DFT results

RbK2BiBr6 in R3 was studied in r2SCAN+rVV10, where its Rb 4p orbital occupancy per atom equals 6.0, its Rb 4p-band center vs. VBM (occupied states) equals -9.11 eV, its K 3p orbital occupancy per atom equals 6.0, its K 3p-band center vs. VBM (occupied states) equals -11.84 eV, its Bi 6s orbital occupancy per atom equals 2.0 and its Bi 6s-band center vs. VBM (occupied states) equals -9.02 eV.
Within r2SCAN shifted to the HSE06 gap, CsRbRuF6 in P312, No. 149 is found to have a n_⊥c (λ = 589 nm) of 1.48 and an index of refraction along c at a wavelength of 589 nm of 1.47.
Y4SbS2 in Cmcm was studied in r²SCAN, where its volume equals 25 Å^3/atom.
Ti5NbNi4 in P4/mmm, No. 123 was studied in r²SCAN (remark: metallic, and in good metals electrons carry most of the heat), where its bulk-to-shear modulus ratio equals 3.36, its longitudinal sound velocity equals 5.80 km/s, its shear wave velocity equals 2.68 km/s, its v_m equals 3.02 km/s, its Debye temperature θ_D equals 370 K and its minimum lattice thermal conductivity κ_min equals 1.1 W/(m·K).
Within r2SCAN with spin–orbit coupling, Nb2Co2InSb in I-42d, No. 122 is found to have a spin-splitting energy ΔE (VB) of 0.00 meV, a spin splitting Δ_CB of 0.00 meV and a coefficient α of the linear-in-k spin splitting in the conduction band of 0.09 eV Å.
Within r2SCAN+rVV10, Li3TeSe3Cl in R3m, No. 160 is found to have a splitting of the top two valence bands of 0.29 eV.
Within r2SCAN+U, Ni2PdNpO8 in Cmmm, No. 65 is found to have a volume of 11 Å^3/atom.
Cs2Pb(TeO3)2 in R-3m, No. 166 was studied in r²SCAN, where its theoretical smallest same-k valence-to-conduction gap with SOC equals 3.33 eV.
La2YHfAs4 in P2/m, No. 10 was studied in r2SCAN+rVV10, where its Fermi-level density of states equals 0.23 per eV per atom.
Within r²SCAN, Ag4GaAl3 in C2/m is found to have a Ga-site V_zz of -3.46 ×10²¹ V/m², a Ga-site field-gradient asymmetry parameter of 0.86, a size of the Ga NMR quadrupolar coupling C_Q of 14.3 MHz and a highest nuclear quadrupole resonance frequency of gallium of 7.99 MHz.
ordered NaSn0.5Ge0.5Br3 in R3, No. 146 was studied in r2SCAN+rVV10, where its electron band mass equals 0.89 m_0.
Within r²SCAN, PtAlO2 in R-3m, No. 166 is found to have a Pt 5d partial density of states at the Fermi level per eV per Pt atom of 0.43, an Al 3p partial density of states at the Fermi level per eV per Al atom of 0.002 and an O 2p partial density of states at the Fermi level per eV per O atom of 0.008.